DFT results

Sc3AlN4 [P-43m], +1.5% uniaxial strain along [110], other dimensions held / r²SCAN / hole effective mass (harmonic mean over directions) 1.990 m₀ / E_strain 2.111 meV/atom / uniaxial stress (tension positive) 3.628 GPa
YPb2BiO6 [Fm-3m, No. 225] / LAK (remark: doubtful) / hole effective mass (harmonic mean over directions) 1.759 m₀
GeSO3 [P21/m] / LDA (remark: doubtful: it relaxed to a cell whose proportions differ from the given one's by over 8%) / hole effective mass (harmonic mean over directions) 1.290 m₀
HfTiO4 (hafnium titanate) [Pc, No. 7], +0.75% strain applied along the [001] axis / r²SCAN / hole effective mass (harmonic mean over directions) 1.214 m₀ / E_strain 0.560 meV/atom / uniaxial stress (tension positive) 2.477 GPa
In2O3 [C2/m], -1% biaxial strain in the (100) plane / r²SCAN (remark: doubtful) / hole effective mass (harmonic mean over directions) 3.297 m₀
Pb8S6SeTe [R-3m], -1.5% uniaxial strain along [0001], other dimensions held / SCAN / hole effective mass (harmonic mean over directions) 0.128 m₀ / E_strain 1.621 meV/atom / uniaxial stress (tension positive) -1.249 GPa
MoSeS (molybdenum sulfide selenide) [P-6m2, No. 187], (0001) plane strained biaxially by +1.5%, remaining dimensions unchanged / LDA / hole effective mass (harmonic mean over directions) 0.756 m₀
ZrCl4 (zirconium tetrachloride) [P2/c, No. 13], -1% strain applied along the [100] axis / PBE+D3(BJ) (remark: doubtful) / hole effective mass (harmonic mean over directions) 1.856 m₀
sulvanite copper niobium sulfide / r²SCAN / hole effective mass (harmonic mean over directions) 0.778 m₀
Zn2Cl3Br [P3m1, No. 156] / PBE+D3(BJ) / hole effective mass (harmonic mean over directions) 0.813 m₀ / G_H 11.30 GPa / Hill Young's modulus E_H 29.30 GPa / C11 71.15 GPa / C12 30.97 GPa
Ba2HfPbO6 [P4/mmm, No. 123], -2.4% strain applied along the [001] axis / GGA-PBE (remark: doubtful) / hole effective mass (harmonic mean over directions) 1.022 m₀
Ca3SnI8 [P3m1] / vdW-DF-cx / hole effective mass (harmonic mean over directions) 2.411 m₀